DFT results

crystal & symmetry & theory & result & experiment \\
\hline
CaBe2P2 & P-3m1 & PBEsol & enthalpy of formation -0.76 eV atom⁻¹ & - \\
BeMgSe2 & P3m1, No. 156 & mBJ & m_h* (harmonic average over directions) 0.706 m_e & - \\
antifluorite Rb2S & Fm-3m & PBEsol & VRH shear modulus G 8.12 GPa; Young's modulus (Voigt–Reuss–Hill average) 21.22 GPa; second-order elastic constant C11 32.07 GPa; second-order elastic constant C12 11.54 GPa; second-order elastic constant C44 6.93 GPa & - \\
YZn & R-3m & PBEsol & bulk modulus B 66 GPa & YZn (Pm-3m): bulk modulus 62 GPa \\